trigonal Hf₂NCl₂ (No. 164)
functional: r2SCAN+rVV10
flat-surface solar absorptance: 48 %
Q_LSP (−ε′/ε″) at 633 nm: 0.17
reflectivity R(λ = 633 nm): 55 %
polarised reflectance contrast ΔR at 633 nm: 37 points